formula; symmetry; case; theory; result
InAl3P3Sb; Amm2; -; GGA-PBEsol; "G_H 34.07 GPa; VRH Young's modulus 87.81 GPa; Hill-averaged Poisson ratio 0.289; empirically estimated Vickers hardness 5.145 GPa; polycrystalline P-wave velocity 5.628 km s⁻¹; transverse sound velocity v_t of the polycrystalline aggregate 3.068 km s⁻¹"
KNa2PS4; I-42m; -; r2SCAN+SOC; harmonic mean of the directional hole effective masses 1.532 mₑ
Sn2Zn2As3Sb; C2; -1.6% equibiaxial strain in (001); HISS; cell volume per atom 25.9 A^3/atom
PtNb; P4/nmm; lattice parameters set to WPt values; HSE; "electronic density of states near the Fermi level (within about 0.2 eV) 0.447 states/eV per atom; average v_F 6.423 10⁵ m/s"
Pt5Mn; Cmmm; -1% equibiaxial strain in (010); PET-OMat-S (machine-learned potential); frequency of the lowest Γ-point optical mode (negative values denote imaginary frequencies) 87.34 1/cm
Ti2C (dititanium carbide); R-3m; -; r²SCAN; "electronic density of states near the Fermi level (within about 0.2 eV) 0.670 states/eV per atom; average v_F 2.974 10⁵ m/s; G_H 67.44 GPa; VRH Young's modulus 175.0 GPa; C11 328.8 GPa; C12 88.37 GPa"
TiNb2Ru3; P4/mmm; -; HSE12s; calculated bandgap energy 0.00 eV
CaSr2O3; P-3m1; -; LDA; Debye temperature from elastic constants 503.4 K
AuRb2Cs3Sb2; R-3m; -; r2SCAN+D3(BJ)-ATM; "frequency of the lowest Γ-point optical mode (negative values denote imaginary frequencies) 33.05 1/cm; average electronic part of the relative permittivity 6.201; n_∞ (orientational average) 2.490"
TiGe3O8; P-4m2; -; GGA-PBEsol; cell volume per atom 21.8 A^3/atom
Ga4PAsSb2; R3m; at a pressure of 6 GPa; HISS; cell volume per atom 22.9 A^3/atom
BiIn2SbS2; Cm; [010] axis strained uniaxially by -1%; r2SCAN+D3(BJ); "lattice parameter a 12.28 Å; cell length b 3.997 Å; unit-cell edge length c 7.898 Å; calculated density 5.811 g/cc; nearest-neighbor distance averaged over all atoms 2.640 Å; minimum distance from In to its nearest neighbors 2.553 Å"
La6Sb3Se2S; C2/m; [010] axis strained uniaxially by +3%; r²SCAN; cell volume per atom 32.4 A^3/atom
MoTaNbC3; P-3m1; -; MS-B86bl; cell volume per atom 10.9 A^3/atom
CsKBr2; R-3m; at 2 GPa; HSE12; cell volume per atom 38.0 A^3/atom
Cs2VI3F; Immm; +3% uniaxial strain along [010], other dimensions held; HSE; "nearest-neighbor distance averaged over all atoms 2.962 Å; minimum distance from V to its nearest neighbors 2.153 Å; first-shell V bond distance (max.) 2.153 Å"